With phonons alone in r²SCAN, at 300 K, we obtain for Nb2AlC MAX phase a r2SCAN electron mean free path at 300 K of 8.8 nm.
Calculations on Pd4 Sr2 Tl3 (Cmce, No. 64) with phonons alone in r²SCAN, at 300 K yield a r2SCAN electron mean free path at 300 K of 5.0 nm.
Calculations on Zr2PS2 (R-3m) with phonons alone in r²SCAN, at 300 K yield a r2SCAN electron mean free path at 300 K of 2.3 nm.
With phonons alone in r²SCAN, at 300 K, we obtain for ZrAl2 (Cmmm) a r2SCAN electron mean free path at 300 K of 14.4 nm.
With phonons alone in r²SCAN, at 300 K, we obtain for Dy3 Ge4 Sm2 (P2_1/c, No. 14) a r2SCAN electron mean free path at 300 K of 2.7 nm.
With phonons alone in r²SCAN, at 300 K, we obtain for Ca1 Pt4 Si2 (P4_2/mnm, No. 136) a r2SCAN electron mean free path at 300 K of 5.7 nm.
With phonons alone in r²SCAN, at 300 K, we obtain for Na3Pt4Ge4 (I-43m) a r2SCAN electron mean free path at 300 K of 9.7 nm.
With phonons alone in r²SCAN, at 300 K, we obtain for Sr7Bi3O2 (I4/mmm) a r2SCAN electron mean free path at 300 K of 7.6 nm.
With phonons alone in r²SCAN, at 300 K, we obtain for B3 Nb1 Zr1 (Cmcm, No. 63) a r2SCAN electron mean free path at 300 K of 22.9 nm.
With phonons alone in r²SCAN, at 300 K, we obtain for C1 Nb2 (P-3m1, No. 164) a r2SCAN electron mean free path at 300 K of 13.0 nm.
Calculations on Er6 S8 Y1 (Fm-3m, No. 225) with phonons alone in r²SCAN, at 300 K yield a r2SCAN electron mean free path at 300 K of 6.5 nm.
With phonons alone in r²SCAN, at 300 K, we obtain for B1 N2 Ti4 (Cmcm, No. 63) a r2SCAN electron mean free path at 300 K of 5.7 nm.
Calculations on Li2 Ni3 Zn4 (P-3m1, No. 164) with phonons alone in r²SCAN, at 300 K yield a r2SCAN electron mean free path at 300 K of 11.9 nm.
Calculations on NaBa3O2 (P21/m) with phonons alone in r²SCAN, at 300 K (remark: relaxed again into space group Cmcm) yield a r2SCAN electron mean free path at 300 K of 6.1 nm.
Calculations on N2 Zr5 (C2/c, No. 15) with phonons alone in r²SCAN, at 300 K yield a r2SCAN electron mean free path at 300 K of 3.1 nm.
With phonons alone in r²SCAN, at 300 K, we obtain for S8 Sc1 Y6 (Fm-3m, No. 225) a r2SCAN electron mean free path at 300 K of 6.4 nm.
With phonons alone in r²SCAN, at 300 K, we obtain for C1 Ru3 Th1 (Pm-3m, No. 221) a r2SCAN electron mean free path at 300 K of 17.8 nm.
With phonons alone in r²SCAN, at 300 K, we obtain for Pt6 Tb1 Zr1 (P4/mmm, No. 123) a r2SCAN electron mean free path at 300 K of 26.7 nm.
Calculations on Bi2 Os1 Sc6 (P-62m, No. 189) with phonons alone in r²SCAN, at 300 K yield a r2SCAN electron mean free path at 300 K of 1.3 nm.
Calculations on Sb1 Sc2 Te1 (P6_3/mmc, No. 194) with phonons alone in r²SCAN, at 300 K yield a r2SCAN electron mean free path at 300 K of 6.1 nm.
With phonons alone in r²SCAN, at 300 K, we obtain for N4 Y3 Zr2 (C2/m, No. 12) a r2SCAN electron mean free path at 300 K of 5.6 nm.
Calculations on Zr3InN (Cmcm) with phonons alone in r²SCAN, at 300 K yield a r2SCAN electron mean free path at 300 K of 5.5 nm.
With phonons alone in r²SCAN, at 300 K, we obtain for Sr2AgAl3 (Cm) a r2SCAN electron mean free path at 300 K of 5.1 nm.
Calculations on Ni5 Sb1 Te2 (I4/mmm, No. 139) with phonons alone in r²SCAN, at 300 K yield a r2SCAN electron mean free path at 300 K of 5.3 nm.
Calculations on Ga3 La2 Pt4 (Cmce, No. 64) with phonons alone in r²SCAN, at 300 K yield a r2SCAN electron mean free path at 300 K of 2.0 nm.
With phonons alone in r²SCAN, at 300 K, we obtain for C14 Laves phase Na2Ba (P6_3/mmc, No. 194) a r2SCAN electron mean free path at 300 K of 11.8 nm.
Calculations on Ca3YIn4 (Im-3m) with phonons alone in r²SCAN, at 300 K yield a r2SCAN electron mean free path at 300 K of 7.7 nm.
Calculations on Sb1 Se1 Th1 (P4/nmm, No. 129) with phonons alone in r²SCAN, at 300 K yield a r2SCAN electron mean free path at 300 K of 8.9 nm.
Calculations on N1 Pt1 Ti2 (Cmcm, No. 63) with phonons alone in r²SCAN, at 300 K yield a r2SCAN electron mean free path at 300 K of 5.3 nm.
With phonons alone in r²SCAN, at 300 K, we obtain for FeB-type TiSi (Pnma, No. 62) a r2SCAN electron mean free path at 300 K of 16.0 nm.
Calculations on Rh1 Si1 Ta1 (Pnma, No. 62) with phonons alone in r²SCAN, at 300 K yield a r2SCAN electron mean free path at 300 K of 10.3 nm.
With phonons alone in r²SCAN, at 300 K, we obtain for α-Ti3AlC2 a r2SCAN electron mean free path at 300 K of 12.2 nm.